Computed values

r²SCAN predicts that cubic HfFe [Pm-3m] has a crystallographic density Dx of 12.66 g/cm3, a signed distance to the hull of all other phases (positive above) of 61 meV per atom, a cohesive energy Ec of 5.64 eV/atom and a density of states at the Fermi energy of 0.34 per eV per atom. derived from the RPA on the spins' coupling (on r2SCAN+U's orbitals) gives monoclinic CaCr2Se4 [P2/m] (remark: too small to rank the orders) a RPA stabilization energy of the lowest antiferro- or ferrimagnetic order over FM of -1.8 meV per magnetic atom. r²SCAN predicts that orthorhombic NaScHfO4 [Pmc2_1] has a modulus of elasticity in shear of 74 GPa and a Young's modulus of 185 GPa. r²SCAN gives the (010) facet of orthorhombic Sc2Ni2Sn [Cmmm] (spin polarization neglected) a vacuum work function of 4.8 eV. r²SCAN predicts that orthorhombic Ca2Pd3Si5 [Ibam] has a crystallographic density Dx of 5.21 g/cm3, a signed distance to the hull of all other phases (positive above) of 10 meV per atom, a cohesive energy Ec of 4.66 eV/atom and a density of states at the Fermi energy of 0.30 per eV per atom. r²SCAN gives the (112) facet of tetragonal HfCuSi2 [P4/nmm] a surface energy γ of 1.8 J/m2. r²SCAN gives monoclinic PbZrO4 [P2/c] an E_f of -2.3 eV/atom. r2SCAN+rVV10 predicts that triclinic CuC4H4O4·H2O [P-1] has a crystallographic density Dx of 2.19 g/cm3, a signed distance to the hull of all other phases (positive above) of 113 meV per atom and a cohesive energy Ec of 4.70 eV/atom. r2SCAN+rVV10 gives cubic AlN [F-43m] a magnetic moment per atom of 0.0 Bohr magnetons per atom. vdW-DF3-opt2 predicts that 1T-Nb2CS2 [P-3m1] has a magnetic moment per atom of 0.0 Bohr magnetons per atom. PBEsol+DMFT at 600 K with a fixed double counting, paramagnetic gives orthorhombic V6Mo5Ir [Immm] a band gap of the paramagnetic state from DMFT of 0.0 eV, a correlation-induced mass enhancement calculated with DMFT of 1.14, a Sommerfeld coefficient γ per formula unit from DMFT of 17.4 mJ/(mol K²), a largest instantaneous local magnetic moment along one axis from DMFT of 1.80 Bohr magnetons and a maximum persistent local magnetic moment along one axis in the paramagnetic state (DMFT) of 0.10 Bohr magnetons. r2SCAN+U predicts that Mn3Sn(PO4)4 [Pm] has a bulk modulus B0 of 46 GPa.